DFT results

With r2SCAN, we obtain for a Zn atom (bonded to 4 O; 3.20 Å from the defect) at interstitial H (charge -1; as a hydroxyl; nearest metals Ga at 2.4 Å, Ga at 2.6 Å, Zn at 2.6 Å, Zn at 2.8 Å and Zn at 3.0 Å) in amorphous ternary oxide containing gallium and zinc in a mole ratio of 1 to 2 (remark: such values missed their lab check; a learned potential made the glass; metals trap two of the electrons, and in HSE06 such forms are almost never as stable as charge +1; the sign means little, as η is near 1) a quadrupole coupling C_Q of ⁶⁷Zn of 16.3 MHz and a field-gradient asymmetry η of 0.95.